DFT results

r²SCAN gives La6Ir3P in P2_1/m, no. 11 a lanthanum 5d density of states at the Fermi energy per eV per lanthanum atom of 0.59, a lanthanum 4f density of states at the Fermi energy per eV per lanthanum atom of 0.057, an iridium 5d density of states at the Fermi energy per eV per iridium atom of 0.10 and a phosphorus 3p density of states at the Fermi energy per eV per phosphorus atom of 0.15. r²SCAN gives Ni12GaB5 in Immm, no. 71 a nickel 3d density of states at the Fermi energy per eV per nickel atom of 0.50, a gallium 4s density of states at the Fermi energy per eV per gallium atom of 0.028, a gallium 4p density of states at the Fermi energy per eV per gallium atom of 0.28 and a boron 2p density of states at the Fermi energy per eV per boron atom of 0.21. r²SCAN predicts that Sr3Pt8Ga in R3m has a strontium 4d density of states at the Fermi energy per eV per strontium atom of 0.14, a platinum 5d density of states at the Fermi energy per eV per platinum atom of 0.36, a gallium 4s density of states at the Fermi energy per eV per gallium atom of 0.016 and a gallium 4p density of states at the Fermi energy per eV per gallium atom of 0.29. r²SCAN predicts that FeRhPt6 in P4/mmm, no. 123 has an iron 3d density of states at the Fermi energy per eV per iron atom of 0.70, a rhodium 4d density of states at the Fermi energy per eV per rhodium atom of 1.83 and a platinum 5d density of states at the Fermi energy per eV per platinum atom of 0.81. r²SCAN predicts that ScMg3In in R3m, no. 160 has a scandium 3d density of states at the Fermi energy per eV per scandium atom of 1.69, an indium 5s density of states at the Fermi energy per eV per indium atom of 0.020 and an indium 5p density of states at the Fermi energy per eV per indium atom of 0.46. r²SCAN gives MgPt6Cu in Fm-3m, no. 225 a platinum 5d density of states at the Fermi energy per eV per platinum atom of 0.84 and a copper 3d density of states at the Fermi energy per eV per copper atom of 0.23. r²SCAN gives U2Co3BeSi4 in P-4m2, no. 115 a uranium 6d density of states at the Fermi energy per eV per uranium atom of 0.32, a uranium 5f density of states at the Fermi energy per eV per uranium atom of 1.44, a cobalt 3d density of states at the Fermi energy per eV per cobalt atom of 0.48 and a silicon 3p density of states at the Fermi energy per eV per silicon atom of 0.14. r²SCAN+U predicts that FeCr4F12 in Immm, no. 71 has an iron 3d density of states at the Fermi energy per eV per iron atom of 0.024, a chromium 3d density of states at the Fermi energy per eV per chromium atom of 0.69 and a fluorine 2p density of states at the Fermi energy per eV per fluorine atom of 0.034. r²SCAN+rVV10 gives MnNb4Te8 in P6_3/mmc, no. 194 a manganese 3d density of states at the Fermi energy per eV per manganese atom of 0.15, a niobium 4d density of states at the Fermi energy per eV per niobium atom of 0.55, a tellurium 5s density of states at the Fermi energy per eV per tellurium atom of 0.009 and a tellurium 5p density of states at the Fermi energy per eV per tellurium atom of 0.13. r²SCAN predicts that Zr3VSe6 in R-3, no. 148 has a zirconium 4d density of states at the Fermi energy per eV per zirconium atom of 0.93, a vanadium 3d density of states at the Fermi energy per eV per vanadium atom of 0.42 and a selenium 4p density of states at the Fermi energy per eV per selenium atom of 0.092. r²SCAN+rVV10 gives Y5CuTe4 in I4/m an yttrium 4d density of states at the Fermi energy per eV per yttrium atom of 0.46, a copper 3d density of states at the Fermi energy per eV per copper atom of 0.068, a tellurium 5s density of states at the Fermi energy per eV per tellurium atom of 0.004 and a tellurium 5p density of states at the Fermi energy per eV per tellurium atom of 0.055. r²SCAN predicts that Ca5CuAu2 in Pbam has a calcium 3d density of states at the Fermi energy per eV per calcium atom of 0.43, a copper 3d density of states at the Fermi energy per eV per copper atom of 0.026 and a gold 5d density of states at the Fermi energy per eV per gold atom of 0.030. r²SCAN+rVV10 predicts that Ni2PdSe6 in C2/m, no. 12 has a nickel 3d density of states at the Fermi energy per eV per nickel atom of 0.54, a palladium 4d density of states at the Fermi energy per eV per palladium atom of 0.24 and a selenium 4p density of states at the Fermi energy per eV per selenium atom of 0.37. r²SCAN gives Ti6C5 in C2/m, no. 12 a titanium 3d density of states at the Fermi energy per eV per titanium atom of 0.42 and a carbon 2p density of states at the Fermi energy per eV per carbon atom of 0.069. r²SCAN gives MgPdCuGa in F-43m, no. 216 a palladium 4d density of states at the Fermi energy per eV per palladium atom of 0.20, a copper 3d density of states at the Fermi energy per eV per copper atom of 0.085, a gallium 4s density of states at the Fermi energy per eV per gallium atom of 0.083 and a gallium 4p density of states at the Fermi energy per eV per gallium atom of 0.51. r²SCAN+rVV10 predicts that GdCBr in C2/m, no. 12 has a gadolinium 5d density of states at the Fermi energy per eV per gadolinium atom of 0.47, a gadolinium 4f density of states at the Fermi energy per eV per gadolinium atom of 0.067, a carbon 2p density of states at the Fermi energy per eV per carbon atom of 0.24 and a bromine 4p density of states at the Fermi energy per eV per bromine atom of 0.040.